Calculated properties

Q: What does optB86b-vdW give for monoclinic ZrNF (P2$_1$/m)?
A: The density is 5.40 g/cm³ and the energy above competing phases is 21 meV/atom.

Q: What does DFT (r2SCAN) give for orthorhombic Zr$_3$GeC (Cmcm)?
A: The density is 6.79 g/cm³, the energy above competing phases is 0 meV/atom, the cohesive energy is 6.62 eV/atom and the states at Fermi level is 0.49 per eV per atom.

Task: estimate the DFT (r2SCAN) result for cubic LaIn$_3$ (Pm$\bar{3}$m) (non-spin-polarized).
Answer: density 7.41 g/cm³, cohesive energy 3.37 eV/atom and states at Fermi level 0.576 per eV per atom

Task: estimate the DFT (r2SCAN) result for triclinic Ca$_3$Al$_2$TiSi$_3$O$_{13}$F$_2$ (P$\bar{1}$).
Answer: density 3.47 g/cm³, energy above competing phases 4 meV/atom and cohesive energy 6.35 eV/atom

Task: estimate the DFT (r2SCAN) result for triclinic CuGe$_{12}$Si$_{16}$As$_3$ (P1).
Answer: density 3.93 g/cm³, energy above competing phases 59 meV/atom and cohesive energy 4.15 eV/atom

Task: estimate the r2SCAN+rVV10 result for rhombohedral Sb$_{16}$Te$_3$ (R$\bar{3}$m).
Answer: density 6.50 g/cm³, energy above competing phases 2 meV/atom, cohesive energy 2.76 eV/atom and states at Fermi level 0.05 per eV per atom

Task: estimate the DFT (r2SCAN) result for Cu9Ta16O48 (Fmmm).
Answer: density 8.24 g/cm³, energy above competing phases 4 meV/atom, cohesive energy 6.63 eV/atom and states at Fermi level 0.20 per eV per atom

Q: What does DFT (r2SCAN) give for orthorhombic ZrPdGe (Pnma)?
A: The density is 8.73 g/cm³, the energy above competing phases is -152 meV/atom, the cohesive energy is 5.50 eV/atom and the states at Fermi level is 0.06 per eV per atom.